Calculations on the (0 1 0) surface plane of CoCu<sub>5</sub>Al<sub>4</sub> [C2/m] (5.9-Å-thick slab) with GGA-PBEsol yield a theoretical E<sub>g</sub> of 0.00 eV.
With GGA-PBEsol, we obtain for ZrTi5Pt4Ni2 [Pm] a theoretical E<sub>g</sub> of 0.00 eV.
With r²SCAN, we obtain for Hf<sub>6</sub>CrSn<sub>2</sub> [P-62m] a theoretical E<sub>g</sub> of 0.00 eV.
With WC, we obtain for SnGeSi4N8 [Pm] a theoretical E<sub>g</sub> of 2.73 eV.
With TASK, we obtain for Nb<sub>2</sub>MoZn [P4/mmm] a theoretical E<sub>g</sub> of 0.00 eV.
Calculations on the (1 1 0) surface plane of TaRu<sub>5</sub>Si<sub>4</sub> [P4/mmm] (4.1-Å-thick slab) with HSE yield a theoretical E<sub>g</sub> of 0.00 eV.
With HSE, we obtain for the (0 1 0) surface plane of TaRuSi [Pnma] (7.7-Å-thick slab) a theoretical E<sub>g</sub> of 0.00 eV. In experiments on bulk TaRuSi (oI36, Ima2), the band gap is 0 eV (a metal, no gap).
Calculations on the (0001) surface plane of Sc<sub>4</sub>HfAl<sub>2</sub> [R-3m] (14.5-Å-thick slab) with LDA (VWN) yield a theoretical E<sub>g</sub> of 0.00 eV.
Calculations on LaIr<sub>2</sub>GaGe [P4/nmm] with HISS yield a theoretical E<sub>g</sub> of 0.00 eV.
Calculations on the (1 1 0) surface plane of HfTe<sub>2</sub>Cl<sub>2</sub> [C2/m] (10.7-Å-thick slab) with GGA-PBEsol yield a theoretical E<sub>g</sub> of 0.00 eV.
Calculations on the (1 0 0) surface plane of Y<sub>2</sub>Ag<sub>2</sub>Sn [P4/mbm] (15.2-Å-thick slab) with r²SCAN yield a theoretical E<sub>g</sub> of 0.00 eV.
Calculations on the (0 0 1) surface plane of ScNbGe [P4/nmm] (7.4-Å-thick slab) with HSE yield a theoretical E<sub>g</sub> of 0.00 eV.
With WC, we obtain for the (1 1 0) surface plane of Fe<sub>3</sub>CoPt<sub>4</sub> [P4/mmm] (9.5-Å-thick slab) a theoretical E<sub>g</sub> of 0.00 eV.
With HISS+SOC, we obtain for La3AuS6 [P-1] a theoretical E<sub>g</sub> of 2.08 eV.
Calculations on the (1 0 0) surface plane of NpAs<sub>2</sub> [P4/nmm] (9.8-Å-thick slab) with HSE yield a theoretical E<sub>g</sub> of 0.00 eV.
Calculations on Hf<sub>3</sub>Si<sub>2</sub> [P4/mbm] with HSEsol yield a theoretical E<sub>g</sub> of 0.00 eV.
Calculations on a (10-10)-oriented slab of Sr<sub>2</sub>Pt<sub>3</sub>Zn<sub>6</sub> (thickness ≈ 13 Å, indices referred to the ordered cell, Au substituted for the outermost Pt) with HSE yield a theoretical E<sub>g</sub> of 0.00 eV.
With HSE06+D3, we obtain for a sheet of Hf2Pt2S3Se5 [Cm] (1 layer) a theoretical E<sub>g</sub> of 1.40 eV.
With HSE, we obtain for Ti<sub>3</sub>V<sub>3</sub>Pt<sub>2</sub> [R32] a theoretical E<sub>g</sub> of 0.00 eV.
With HSE06+D3(BJ), we obtain for an ultrathin sheet of W<sub>4</sub>MoS<sub>7</sub>Se<sub>3</sub> [Cm] (2L) a theoretical E<sub>g</sub> of 1.77 eV.
Calculations on the (1 0 0) surface plane of SrAuZn<sub>3</sub> [I4mm] (4.3-Å-thick slab) with HISS yield a theoretical E<sub>g</sub> of 0.00 eV.
Calculations on the (1 1 0) surface plane of MgScRhPd [F-43m] (4.5-Å-thick slab) with BLYP yield a theoretical E<sub>g</sub> of 0.00 eV.
Calculations on IrNiCu<sub>2</sub> [P4mm] with r²SCAN yield a theoretical E<sub>g</sub> of 0.00 eV.
With r²SCAN, we obtain for the (1 1 0) surface plane of HfTaW<sub>2</sub>Si<sub>2</sub> [Fmm2] (4.4-Å-thick slab) a theoretical E<sub>g</sub> of 0.00 eV.